amorphous In-Ga-Zn oxide (In:Ga:Zn = 3:1:1), Zn atom (bonded to 5 O at 1.98 to 2.11 Å), defect-free, quenched sample 2 by HSE06 on r²SCAN geometries (remark: such values missed their lab check; a learned potential made the glass) → C_Q (e²qQ/h) of ⁶⁷Zn 16.8 MHz